Calculated properties

Crystal	System	Method	Remark	ΔG_ads (harmonic approximation, 200 °C, 10 Pa) [eV]	ΔG_ads (harmonic approximation, 300 °C, 10 Pa) [eV]	ΔG_ads (harmonic approximation, 400 °C, 10 Pa) [eV]
BH3 on Cu(111)	-	rev-vdW-DF2	this method missed its lab check on binding energies	-0.27	-0.04	0.20
Ni(CH2CHCH2)Cp adsorbed on Ni/Si-terminated NiSi(010) (axes b < a < c)	-	rev-vdW-DF2	this method missed its lab check on binding energies	-0.74	-0.45	-0.17
HI adspecies on the Al termination of Al3Ti(110)	-	r2SCAN+rVV10//rev-vdW-DF2	the same calculation in rev-vdW-DF2 missed its lab check on binding energies; some starts fell apart, so it may be short-lived	0.75	0.96	1.16
SiO on Ni-terminated δ-Ni2Si(100), axes b < a < c	-	optB88-vdW//rev-vdW-DF2	the same calculation in rev-vdW-DF2 missed its lab check on binding energies	-1.10	-0.85	-0.61
IrO3 on Ir(111)	-	optB88-vdW//rev-vdW-DF2	the same calculation in rev-vdW-DF2 missed its lab check on binding energies	-1.72	-1.44	-1.16
SiCl4 adsorbed on Rh(211)	-	optB88-vdW//rev-vdW-DF2	the same calculation in rev-vdW-DF2 missed its lab check on binding energies	0.29	0.52	0.76
SiBr2I2* on Si-terminated t-MoSi2(112)	-	optB88-vdW//rev-vdW-DF2	the same calculation in rev-vdW-DF2 missed its lab check on binding energies; an adsorbate has partly split	-0.67	-0.42	-0.16
Ru(C2H5)Cp(CO)2 adsorbed on Ru(10-15)	-	RPBE//rev-vdW-DF2	the same calculation in rev-vdW-DF2 missed its lab check on binding energies	0.74	1.06	1.38
CH2NH adsorbed on the (131) surface of C54-phase TiSi2 with mixed Si/Ti termination (lattice parameters a < b < c)	-	r2SCAN+rVV10//rev-vdW-DF2	the same calculation in rev-vdW-DF2 missed its lab check on binding energies	-1.06	-0.78	-0.51
N2 adsorbed on Al/Sc-terminated Al3Sc(111)	-	rev-vdW-DF2	this method missed its lab check on binding energies	0.33	0.59	0.84
AlH2(CH3) adspecies on the Al termination of RuAl(100)	-	RPBE//rev-vdW-DF2	the same calculation in rev-vdW-DF2 missed its lab check on binding energies	-0.53	-0.26	0.01
HF adsorbed on Ru/Si-terminated CsCl-type RuSi(110)	-	r2SCAN+rVV10//rev-vdW-DF2	the same calculation in rev-vdW-DF2 missed its lab check on binding energies	0.68	0.85	1.03
Al(CH3CH(CH2)CH3)Br2* on Al-terminated γ-TiAl(110)	-	rev-vdW-DF2	this method missed its lab check on binding energies	-0.56	-0.27	0.01
MoO2 on Mo(111)	-	RPBE//rev-vdW-DF2	the same calculation in rev-vdW-DF2 missed its lab check on binding energies	-4.47	-4.18	-3.89
AlI3 adsorbed on Al/Ir-terminated IrAl(110)	-	optB88-vdW//rev-vdW-DF2	the same calculation in rev-vdW-DF2 missed its lab check on binding energies	-1.82	-1.55	-1.28
CH3CH2CH3 adsorbed on Si-terminated ZrSi2(021) (axes c < a < b)	-	optB88-vdW//rev-vdW-DF2	the same calculation in rev-vdW-DF2 missed its lab check on binding energies	0.71	0.93	1.14
Al(CH3CH(CH2)CH3)2Cp adsorbed on Al-terminated Al3Ta(110)	-	optB88-vdW//rev-vdW-DF2	the same calculation in rev-vdW-DF2 missed its lab check on binding energies; some starts fell apart, so it may be short-lived	0.39	0.71	1.02
WOI on W(110)	-	r2SCAN+rVV10//rev-vdW-DF2	the same calculation in rev-vdW-DF2 missed its lab check on binding energies	-5.53	-5.22	-4.92
SiI3OC(CH3)(CHC(CH3)(O)) adsorbed at the Si-terminated (111) face of CoSi2	-	optB88-vdW//rev-vdW-DF2	the same calculation in rev-vdW-DF2 missed its lab check on binding energies; a lower, chelated state may have been missed	0.14	0.47	0.80
CH3NH2 adsorbed on Al-terminated θ-CuAl2(001)	-	r2SCAN+rVV10//rev-vdW-DF2	the same calculation in rev-vdW-DF2 missed its lab check on binding energies	0.02	0.26	0.50
chd adsorbed on Mo/N-terminated β-Mo2N(001)	chd: 1,3-cyclohexadiene	RPBE//rev-vdW-DF2	the same calculation in rev-vdW-DF2 missed its lab check on binding energies	0.31	0.61	0.90
adsorbed CH3CN on Al/Ni-terminated NiAl(110)	-	optB88-vdW//rev-vdW-DF2	the same calculation in rev-vdW-DF2 missed its lab check on binding energies	0.17	0.42	0.67
adsorbed CH2CCH2 on Al/Rh-terminated RhAl(110)	-	RPBE//rev-vdW-DF2	the same calculation in rev-vdW-DF2 missed its lab check on binding energies	0.68	0.95	1.22
SiI2* on the Si-terminated RhSi(011) surface (MnP structure type, axes b < a < c)	-	optB88-vdW//rev-vdW-DF2	the same calculation in rev-vdW-DF2 missed its lab check on binding energies; some starts fell apart, so it may be short-lived	-1.62	-1.35	-1.08
atomic Cl adsorbed on Si-terminated IrSi(011) (axes b < a < c)	-	optB88-vdW//rev-vdW-DF2	the same calculation in rev-vdW-DF2 missed its lab check on binding energies	-2.62	-2.42	-2.22
SiHF3 adspecies on the Si termination of TaSi2(10-12)	-	optB88-vdW//rev-vdW-DF2	the same calculation in rev-vdW-DF2 missed its lab check on binding energies; some starts fell apart, so it may be short-lived	0.79	1.00	1.21
CH3CH2CH2CH3 on Pt(111)	-	optB88-vdW//rev-vdW-DF2	the same calculation in rev-vdW-DF2 missed its lab check on binding energies	0.45	0.68	0.91
SiBr2I2 adspecies on the Si termination of Mo3Si(110)	-	r2SCAN+rVV10//rev-vdW-DF2	the same calculation in rev-vdW-DF2 missed its lab check on binding energies	-0.85	-0.57	-0.30
adsorbed (CH3)2NNH2 species on the N-terminated (10-11) facet of ε-phase TaN	-	r2SCAN+rVV10//rev-vdW-DF2	the same calculation in rev-vdW-DF2 missed its lab check on binding energies	-0.90	-0.62	-0.35
SiI4* on Si-terminated t-WSi2(112)	-	optB88-vdW//rev-vdW-DF2	the same calculation in rev-vdW-DF2 missed its lab check on binding energies; a pose with a barely broken bond is lower; some starts fell apart, so it may be short-lived	0.39	0.65	0.91